## bismuth vanadium oxide BiVO4 (space group Cmcm)
optPBE-vdW results
effective mass of electrons: 1.08 m0

## Pb5Ge3O8 (space group I4mm)
HSE06 results
effective mass of electrons: 0.36 m0